r²SCAN gives Ba2Ag4In3Ga [P-4m2] (-1% uniaxial strain along [110]) a mean transverse strain of 0.419 %.
GGA-PBEsol predicts that AgAs2AuEu2 [P-6m2] (+2% uniaxial strain along [1-100]) has a mean transverse strain of -0.733 %.
r²SCAN predicts that calcite-type BInO3 (+1% uniaxial strain along [1-100]) has a mean transverse strain of -0.358 %.
HSE predicts that AlO3Si [P-31m] (-2% uniaxial strain along [1-100]) has a mean transverse strain of 0.471 %.
r²SCAN predicts that Ru7V6 [R-3m] (-1.5% uniaxial strain along [0001]) has a mean transverse strain of 0.595 %.
r²SCAN predicts that TaCu5 [P-62m] (+1% uniaxial strain along [0001]) has a mean transverse strain of -0.209 %.
HSE gives BeGeLiNaSe4 [I-4] (+1% uniaxial strain along [001]) a mean transverse strain of -0.341 %.
r²SCAN+D3(BJ) gives Bi2Se6Sr3 [R-3m] (+2.4% uniaxial strain along [1-100]) a mean transverse strain of -0.727 %.
HSE predicts that SrCuSF [P4/nmm] (-2.4% uniaxial strain along [001]) has a mean transverse strain of 0.743 %.
r²SCAN gives C2GaGeMo4 [P-6m2] (-4.5% uniaxial strain along [0001]) a mean transverse strain of 1.922 %.
r²SCAN predicts that Ir4Nb5Pd [P4/mmm] (+1% uniaxial strain along [001]) has a mean transverse strain of -0.304 %.
r²SCAN predicts that B2Hf3N [P-3m1] (+2.4% uniaxial strain along [0001]) has a mean transverse strain of -0.578 %.